Computed values

AlB2PAs2 [No. 44] (+1% strain applied along the [010] axis) was studied in PET-OMat-S (machine-learned potential), where its ΔE vs. the undeformed cell equals 0.982 meV per atom and its uniaxial stress (tension positive) equals 1.990 GPa.